Computed values

With r2SCAN, we obtain for Cd4ZnSe3STe (C2) (C2 order with 50% unlike pairs) a relative energy taking the Imm2 atomic ordering with 40% unlike-species pairs as zero of -0.089 meV/atom.
Calculations on Ba4PtAu (C2/m, No. 12) with r2SCAN+rVV10 yield a heat of formation of -0.60 eV per atom.